First-principles data

At the PBEsol level, W on the Ti site (site 1 of 2) in C2Nb2TaTi (P3m1) (16.7% W doping) shows a density of states within about 0.4 eV of the Fermi energy of 0.539 states/eV per atom.
According to r²SCAN, Al3NbPt2 (Pmc21) has a density of states within about 0.4 eV of the Fermi energy of 0.415 states/eV per atom.
According to PBEsol, a (111)-oriented L12 Ni3Pt surface (Pm-3m) (8.3 Å thick film) has a vacuum work function of 5.35 eV.
According to PBEsol, CdTe5Zn4 (R3m) has a hole effective mass mh* harmonically averaged over directions of 0.219 m0.
According to LDA, a (101)-oriented Al5Cu4Fe surface (P4/mmm) (8.6 Å thick film) (remark: doubtful) has a vacuum work function of 4.60 eV.
According to PBEsol0, HfO6Pb2Sn (Pmm2) has a calculated VBM–CBM gap of 4.05 eV.
According to PBE, AuMo (R-3m) has a density of states within about 0.4 eV of the Fermi energy of 1.428 states/eV per atom, an isotropically averaged Drude plasma energy of 6.342 eV, a Drude ħω_p (ab-plane component) of 6.332 eV, an ωp ∥ c of 6.360 eV, a direction-averaged ρλ of 5.100 10⁻¹⁶ Ω m² and an in-plane ρλ product of 5.131 10⁻¹⁶ Ω m².
At the PBE level, a (110) film of MgTiAgTl (about 10 Å thick) (remark: doubtful) shows a Fermi-level density of states of 0.779 states/eV per atom.